| crystal | space group | case | method | remark | result | measured |
|---|---|---|---|---|---|---|
| indium manganese phosphide InMnP | P4/nmm, No. 129 | - | DFT (r2SCAN) | without LO-TO splitting | highest zone-center phonon 364 cm-1 | - |
| Ti6LiAs2 | P-62m | - | DFT (PBEsol) | - | bulk modulus 128 GPa | - |
| Zr6PtSb2 | P-62m | +3.6% biaxial strain in the (11-20) plane | DFT (r2SCAN) | - | volume 22.9 Å³/atom | - |
| Zr4GeSi | I422 | - | PET-OMat-S (machine-learned potential) | - | lowest optical phonon at the zone centre (negative if imaginary) 128.7 cm⁻¹ | - |
| vanadium chromium boride VCrB | Ima2, No. 46 | - | PET-OMat-S (machine-learned potential) | doubtful: the cell and its end members may not have kept one structure | energy of mixing from Cr2B and V2B in the I4/mcm structure -15.01 meV/atom | - |
| CaMg2Hg2 | I4/mmm | - | r2SCAN+rVV10 | - | volume 24.3 Å³/atom | - |
| hexagonal FeGe | - | +3% (10-10) biaxial strain, out-of-plane dimension fixed | DFT (PBEsol) | - | lowest optical phonon at the zone centre (negative if imaginary) 120.6 cm⁻¹ | - |
| strontium copper oxide SrCu2O3 | Pmmn, No. 59 | - | BEEF-vdW | - | density of states within about 0.4 eV of the Fermi level 0.327 states/eV per atom | - |
| V4MoW3 | Fmmm | - | r2SCAN+SOC | - | formation energy -0.07 eV/atom | - |
| hexagonal CdSe | - | (0001) biaxial strain, ε = -1% | r2SCAN0 | - | calculated band gap 2.60 eV | unstrained CdSe (hexagonal, P63mc): band gap 1.7 eV |
| Mg2STe4Zn3 | R3m, No. 160 | - | MACE-MPA-0+D3(BJ) (machine-learned potential) | without LO-TO splitting | highest zone-center phonon 343 cm-1 | - |
| Al4AsB2Sb5 | P3m1, No. 156 | [0001], [1-100] shear strain component = +4.5% | DFT (PBEsol) | - | lowest optical phonon at the zone centre (negative if imaginary) 30.21 cm⁻¹ | - |